Simulation summary

| formula | case | functional | remark | result |
|---|---|---|---|---|
| the reaction HCHO* → HCO* + H* on Mo(110) precovered with 10.7 F per nm² | 1.12 nm² cell | r2SCAN+rVV10//rev-vdW-DF2 | not checked against measurements; the layer rearranges into a higher form than its reference, and a lower one may exist; the layer has a lower arrangement that the search missed | reaction energy (each species adsorbed separately) -0.52 eV |
| bare Ta(110) | Cl atom (in AlCl2; bonded to Al) of the adsorbed product of the step AlCl3 → AlCl2* + Cl*, coverage 0.81 per nm² | r2SCAN ΔSCF on r2SCAN+rVV10 geometries | not checked against measurements; the product may have lower forms; a charge-transfer final state, so the main line may lie higher | core-level Cl 2p3/2 binding-energy shift (relative to Cl bonded to Al in gaseous AlCl3, after adding the adsorbate-free surface's work function) -2.80 eV; final-state (screening) part of the Cl 2p3/2 shift (relative to Cl bonded to Al in gaseous AlCl3, after adding the adsorbate-free surface's work function) -2.22 eV |
| hydroxylated monoclinic HfO2(-111), with 2.3 terminal OH and 2.3 bridging OH per nm² | band of the Ru-C stretch of CH bonded to two C and Ru (2 modes per cell) at the reacting site after the step O-H* + Ru(EtCp)(dmpd) → O-Ru(EtCp)* + Hdmpd (dmpd = 2,4-dimethylpentadienyl), 1.3 nm² cell | DFT (PBEsol) | the product may have lower forms | mean length of the stretching bonds 2.119 Å |
| atomic I on Cp-precovered Rh(111) (1.9 Cp/nm²) | supercell area of 1.57 nm² | rev-vdW-DF2 | this method missed its lab check on clean surfaces; the clean surface's cell may differ in width | change in adsorption energy from the clean surface (positive if weaker) 0.07 eV |
| α-quartz SiO2(0001) slab with 2.8 HBr adsorbed per nm² of its initially bare, Si–O–Si-bridged face | removal of one surface atom as H2O(g), 1.44 nm² supercell | rev-vdW-DF2//r2SCAN+rVV10 | not checked against measurements; a rebuilt layer, which a real surface needn't reach; an upper bound | removal energy (at the easiest site found, with any ligands taken from the surface) 1.41 eV |
| intermediate of the gas-phase reaction Hf(N(CH3)2)3Cp + cyclo[NHSiH2NHSiH2] → Hf(NHSiH2NHSiH2N(CH3)2)(N(CH3)2)2Cp | singlet, with both the old and the new bonds, off the path; second reactant: a molecular model of a silazane ring of two Si; surface modeled: silicon nitride | PW6B95-D3(BJ)//ωB97X-D3(BJ) | not checked against measurements; a structure keeps a stray imaginary mode | enthalpy at 298 K relative to the separated reactants -67.3 kJ/mol |
| β phase of the clean GaAs(001)-c(4×4) surface | reaction AsH2C(CH3)3(g) → AsHC(CH3)3* + H* (dissociative adsorption) at the two atoms of one dimer (bare As and bare As), at the center dimer of a dimer block, 1.28 nm² supercell | transition-state theory on rev-vdW-DF2//r2SCAN+rVV10 | r2SCAN+rVV10 missed its lab check on barriers | log10 of the rate constant of crossing the barrier in s⁻¹ (from the adsorbed state, 400 °C) 1.4; log10 of the rate constant of crossing the barrier in s⁻¹ (from the adsorbed state, 550 °C) 3.4; log10 of the rate constant of crossing the barrier in s⁻¹ (from the adsorbed state, 700 °C) 4.9 |
| hydroxylated monoclinic ZrO2(-111), with 4.5 bridging OH per nm² | F atom (bonded to Hf, and to Zr of the surface; one of 2 alike) of intact adsorbed HfF4, coverage 0.75 per nm² | HSE06 ΔSCF on r2SCAN+rVV10 geometries | not checked against measurements; a bond of the surface opens | core-level F 1s binding-energy shift (relative to F bonded to Hf in gaseous HfF4) -2.45 eV |